DFT results

Within rev-vdW-DF2, the reaction PO* → O* + P* on Al-terminated γ-TiAl(110) is found to have a transition-state O–P bond length for the bond being broken of 1.93 Å, a modulus of the imaginary harmonic frequency of the transition structure on a rigid slab of 206 cm⁻¹, a Bader charge on the adsorbate in the transition state (net) of -2.27 e and a zero-point energy correction to the forward activation energy of -0.02 eV. C49 zirconium disilicide (r2SCAN-relaxed structure, c < a < b) was studied in r2SCAN+SOC, where its Fermi velocity averaged over the Fermi surface equals 6.83 ×10⁵ m/s. Within scalar-relativistic PBE0, an isolated pair of neutral V and Mn atoms (lowest electronic state found, classical scattering by the repulsive part of the potential, by centre-of-mass energy) (remark: not checked against measurements) is found to have a diffusion cross section at 100 eV of 2.74 Å², a diffusion cross section at 300 eV of 1.75 Å², a diffusion cross section at 1000 eV of 0.986 Å² and a diffusion cross section at 3000 eV of 0.499 Å². Within DFT-PBEsol, anatase TiO2 with 1 Ta for Ti and 1 N for O in 8 formula units (lowest arrangement found, stress-free, space group Cm, the ideal anatase cell's axes a ≤ b) (remark: not checked against measurements; includes local shifts around the defects) is found to have a site-averaged Ti polar displacement δa of 0.000 Å, a mean Ti polar displacement along the b axis of 0.005 Å, a mean Ti polar displacement ⟨uc⟩ of 0.026 Å and an ionic contribution to the polarization based on formal charges of 4.1 μC/cm2. Si on the Sc sublattice at the Σ5 (210)[001] symmetric tilt GB of Cu3Au-type Al3Sc (1.12 nm² per solute atom) was studied in DFT-r2SCAN (remark: not checked against measurements), where its ΔW_sep per solute atom (Rice-Wang), solute at the most stable site of either fracture surface, negative for embrittlement equals -0.46 eV, its ΔW_sep (solute at its lowest-energy fracture-surface site) equals -0.07 J m⁻² and its free surface segregation energy E_seg (bulk Al3Sc substitutional reference, solute in its lowest-energy site on either fracture surface, exothermic negative) equals -1.77 eV. Within DFT-HSE06, O interstitial in an amorphous Ta2O5 stack between TiN(001) electrodes with 5.2 nm⁻² excess O (interface 1, 2.3 Å on the electrode side, density per area 8.6×10¹³ cm⁻²) (remark: one site in one model; the defect moves or rebonds away from this site) is found to have a Bader partial charge of O of -1.45 e. Within r2SCAN+rVV10, Ag/Ge(100)-p(2×2) (single adatom, clean surface with buckled dimers) (unreacted on the surface) (remark: this method missed its lab check; may include a change of the surface itself) is found to have a binding energy relative to the free atom (positive = bound) of 2.31 eV. Co(CH2CHCH2)(CO)2* on Co/Si-terminated CoSi(100) precovered with 3.8 CO/nm² (slab area 1.56 × 10⁻¹⁴ cm² per cell) was studied in optB88-vdW//rev-vdW-DF2 (remark: the same calculation in rev-vdW-DF2 missed its lab check on clean surfaces; an adsorbed state may be short-lived), where its formation energy w.r.t. Co(s) + CH4(g) + H2O(g) + H2(g) equals 4.19 eV. the WBr5 + Br⁺ + 2e⁻ channel in the electron ionization of gas-phase WBr6 was studied in ωB97M-V//ωB97X-D3(BJ) (remark: not checked against measurements; far from the other functionals; includes a large, rough spin-orbit shift), where its reaction threshold energy from thermochemistry at 0 K equals 12.67 eV. Within HSE06-D3(BJ)//r2SCAN+rVV10, the reaction SiMe3(NMe2) → SiMe3* + NMe2* (SiMe3(NMe2) = (dimethylamino)trimethylsilane) on a-Al2O3 with an OH site density of 7.2 sites/nm² (1.11 nm² of surface per supercell) (remark: r2SCAN+rVV10 missed its lab check on barriers; one patch of a glass that a learned potential made; the slab has a lower form) is found to have an ETS − EIS, with the adsorbed state as initial state (IS) of 1.39 eV and a ΔE‡ relative to the separated reactants of 0.24 eV. Within PBE0-D3(BJ)/SMD//B3LYP-D4, wet-chemical oxidation by aqueous HO2⁻ of the Ge-H bond in Ge(GeH3)2F-H (cluster model for germanium) (3 additional explicit water molecules, 1 M etchant, stepwise oxidation) (remark: this method missed its lab check; no saddle was found, so a constrained structure stands in for it) is found to have a free energy of the Ge–O bond-forming transition state TS1 relative to the isolated reactants at 25 °C of 19.3 kJ mol⁻¹. The reaction Hf(CH3)* + F* + Al(CH3)3(g) → Hf(CH3)2* + AlF(CH3)2(g) at a top Hf atom (originally bonded to 6 F) on HfF4(100) (1.52 nm² cell) was studied in r2SCAN+rVV10 (remark: not checked against measurements), where its reaction energy of the ligand's uptake equals 0.46 eV. Within CCSD(T)//PBE0-D3(BJ), the gas-phase reaction GaH2Et → GaH + C2H6 (remark: not checked against measurements) is found to have a Δ‡H at 298 K (one step) of 221.4 kJ mol⁻¹. the gas-phase abstraction MoO2(acac)2 + H → MoO2(CH3C(O)CHC(CH2)O)(acac) + H2 (acac: acetylacetonate) was studied in ωB97X-D3(BJ), where its molar activation entropy from infinitely separated reactants along the doublet reaction path at 1 bar and 298 K equals -98.3 J/(mol K) and its zero-point vibrational energy contribution to the enthalpy of activation from separated reactants along the doublet path equals -6.1 kJ mol⁻¹. the gas-phase electron-impact dissociative ionization e + CF3CH2OCF2CHF2 → CHF2CFOCH2CF3⁺ + F + 2e (parent molecule: 1,1,2,2-tetrafluoroethyl 2,2,2-trifluoroethyl ether) was studied in B2GP-PLYP-D3(BJ)//ωB97X-D3(BJ) (remark: this method's mean absolute error is over its lab check's limit), where its reaction threshold energy from thermochemistry at 0 K equals 12.70 eV. Within DFT-PBEsol, substitutional P on Ni sites at the (110) twin boundary of MnP-type NiSi (0.68 nm² per solute atom) (remark: not checked against measurements) is found to have a solute binding energy at the most stable site relative to a substitutional site in bulk NiSi, negative if bound of -0.57 eV. Within RPBE//rev-vdW-DF2, the reaction Ru(CH2CCH2)* → Ru* + CH2CCH2* on Ru(0001) (remark: this method puts whole depositions too far uphill) is found to have a reaction energy E_rxn, non-interacting separate adsorbates of -0.09 eV. Within PBEsol (partly with r2SCAN force constants) + T-matrix and Boltzmann transport, the point defect Co_Al in zinc-blende aluminum monophosphide (defect conc. 1E20/cm3, q = -1, 3 unpaired e⁻, excl. free-carrier scattering) (remark: the same calculation in r2SCAN missed its lab check on dopants that give free carriers; leaves out scattering by the defect's spin or reorientation) is found to have an average mass-only phonon-defect scattering rate at 1 THz of 0.065 ns⁻¹, an average mass-only phonon-defect scattering rate at 1.5 THz of 0.42 ns⁻¹, an average mass-only phonon-defect scattering rate at 2 THz of 2.0 ns⁻¹, an average mass-only phonon-defect scattering rate at 3 THz of 41 ns⁻¹, an average mass-only phonon-defect scattering rate at 4 THz of 37 ns⁻¹ and an average mass-only phonon-defect scattering rate at 6 THz of 21 ns⁻¹. Within r2SCAN on HSE06 geometries, interstitial Co in wurtzite GaN in P63mc (charge +2, spin 3/2, about C3v symmetry, nucleus: Ga with 4 N at 1.93 to 2.00 Å, 4.03 Å from the atom with the most spin, mean of 3 alike) is found to have a nuclear quadrupole coupling constant (NQCC) of gallium-69 of 19.8 MHz and a spin density integrated over the atom's Voronoi cell of 0.016 electrons. Within CCSD(T)//PBE0-D3(BJ), the gas-phase reaction Cu(hfac)(vtms) → Cu(hfac) + vtms (hfac: hexafluoroacetylacetonate, vtms: vinyltrimethylsilane, SiC5H12) (remark: not checked against measurements) is found to have a reaction enthalpy ΔrH at T = 298 K of 189.1 kJ mol⁻¹. Within DD-PBE0 on HSE06 geometries, the Al_Ga–O_i pair in monoclinic InGaZnO4 (indium gallium zinc oxide) in P2/m, monoclinic (Ga and Zn ordered in rows, charge +1, spin 1/2, about Cs symmetry, nucleus: O with 1 O at 1.31 Å, 1 Al at 1.95 Å and 1 In at 2.36 Å, part of the defect and with the most spin) is found to have a ¹⁷O Fermi contact term of -41.0 MHz, a ¹⁷O anisotropic HFCC A_aniso (A∥ = A_iso + 2A_aniso) of -84.3 MHz and a spin density integrated over the atom's Voronoi cell of 0.479 electrons. Within r2SCAN+rVV10 with PBEsol's Born charges and ε∞, rutile-type TiO2 with 1 Ge substituted for Ti per 8 formula units ((110) film biaxially strained by -2%, C2/m structure, indexed on the parent rutile cell with a ≤ b, single domain, clamped at constant strain, 0 K) (remark: this method missed its lab check; for one orientation of the dopants; undoped rutile TiO2 comes out much too soft) is found to have a directionally averaged static relative permittivity εr of 59.4, an out-of-plane static κ of 73.2, a static εr (E ∥ a) of 58.5, a static relative permittivity along the b axis of 58.5 and a zero-frequency relative permittivity for E ∥ c of 61.2. O on S's site beside O on S's site in the same plane in free-standing monolayer 2H-MoS2 was studied in DFT-HSE06 (remark: depends on the cell's size; such values missed their lab check), where its E(1+/0) - E_VBM equals -0.21 eV, its E_CBM - E(1+/0) equals 2.44 eV and its position of the +1/0 defect transition level relative to E_vac equals -6.59 eV. Within RPBE//rev-vdW-DF2, the reaction HI* + O* → OH* + I* on Al/Rh-terminated RhAl(110) (remark: the top lies below the separated reactants or products) is found to have an activation energy Ea (reference: reactants adsorbed separately) of -0.01 eV. Within rev-vdW-DF2, the reaction Ti(CH2)(CH3)Cp2* → Ti(CH3)Cp2* + CH2* on Si-terminated C54-TiSi2(111) (remark: this method puts whole depositions too far uphill) is found to have a reaction energy E_rxn, non-interacting separate adsorbates of 0.03 eV. Within transition-state theory on r2SCAN+rVV10, a single Rh adatom on bare InAs(110) (remark: this method missed its lab check on barriers; the adatom is metastable, as it's lower once it enters or rearranges the surface; it lies within the top layers, so is no ordinary adatom) is found to have a site-to-site jump frequency per path along the second-easiest direction at 25 °C of 1.2e-14 s⁻¹, a site-to-site jump frequency per path along the second-easiest direction at 100 °C of 2.1e-09 s⁻¹, a site-to-site jump frequency per path along the second-easiest direction at 250 °C of 0.0021 s⁻¹ and a site-to-site jump frequency per path along the second-easiest direction at 400 °C of 4.3 s⁻¹. Within ωB97M-V//r2SCAN+rVV10, O3 adsorbed on hydroxylated monoclinic ZrO2(-111), with 4.5 bridging OH per nm² (coverage 0.75 per nm², intact) (remark: not checked against measurements) is found to have a binding energy to the surface (negative if bound) of -0.62 eV. Ge on Si's site next to interstitial H in β-Si3N4 in P63/m (charge +1, C1 symmetry, local vibrational mode: the highest of 4, mainly a stretch of N-H) was studied in RPBE at r2SCAN's lattice (remark: rough, as the stretch pulls hard on its neighbours), where its harmonic frequency equals 2405 cm⁻¹. An O atom (of a hydroxyl; neighbours Zn at 1.98 Å (which has 4 O), Zn at 2.09 Å (4 O), Zn at 2.13 Å (5 O); H at 1.026 Å; 1.03 Å from the defect) at interstitial H (charge +1; as a hydroxyl; nearest metals Zn at 2.3 Å, Zn at 2.3 Å, Zn at 2.5 Å, Zn at 2.5 Å and In at 2.6 Å) in a-InZnO (In:Zn = 1:3) was studied in r2SCAN ΔSCF (remark: a learned potential made the glass; without the cell's charged background, about 0.2 eV higher per unit of positive charge), where its O 1s BE shift vs. mean O BE of the defect-free film equals 1.00 eV. Within DFT-HSE06, the Na_Zn–V_O pair in wurtzite zinc monoxide (ground-state structure at each charge state q) (remark: not checked against measurements) is found to have an ε(+1/-1) − E_VBM at ΔV/V = -1.5% (hydrostatic) of 2.147 eV, an ε(+1/-1) − E_VBM at ΔV/V = +1.5% (hydrostatic) of 2.372 eV, a defect level E(+1/-1) − Ev, (001) biaxial strain of -2% of 2.088 eV, a defect level E(+1/-1) − Ev, (001) biaxial strain of +2% of 2.455 eV, a defect level E(+1/-1) − Ev in the most stable orientation, uniaxially stressed along [100] to -1% strain of 2.211 eV and a defect level E(+1/-1) − Ev in the most stable orientation, uniaxially stressed along [100] to +1% strain of 2.271 eV. the H interstitial at SiO2/4H-SiC interfaces on the two polar faces (1.1 Å into the amorphous SiO2 from interface 2, the C face, (000-1), of 4H-SiC against SiO2, bonded to 1 O at charge +1, bonded to 1 O at charge -1, Fermi level at the VBM of 4H-SiC, against H2 molecules) was studied in DFT-r2SCAN (remark: one site in one model; its depth differs with its charge; not checked against measurements), where its formation energy of the defect with charge q = +1 equals -0.70 eV. The band of the As-H stretch of AsH bonded to Al and C (one mode per cell) at the reacting site after the step AsH2C(CH3)3(g) → AsHC(CH3)3* + H* (at two bonded surface atoms (bare Al and bare As)) on clean AlAs(110) (1.4 nm² cell) was studied in DFT-PBEsol (remark: the product may have lower forms), where its harmonic vibrational frequency equals 2053 cm⁻¹.